r2SCAN predicts that monoclinic ordered Rb₁.₂₅K₀.₇₅S (Pm, No. 6) has a volume of 33.5 Å³ per atom.
SevenNet-0+D3(BJ) (machine-learned potential) gives rhombohedral Cd₄PbS₃Te₂ (R3m, No. 160) a volume of 30.6 Å³ per atom.